First-principles data

* monoclinic As₂Se₃ (P2₁/c), Br-for-Se substitution, 4e position, CN = 2 (As), average neighbour distance 2.43 Å: r2SCAN+rVV10 QTAIM charge of the Br atom with the defect in the +1 charge state -0.38 e, QTAIM charge of the Br atom with the defect in the 0 charge state -0.42 e, QTAIM charge of the Br atom with the defect in the -1 charge state -0.54 e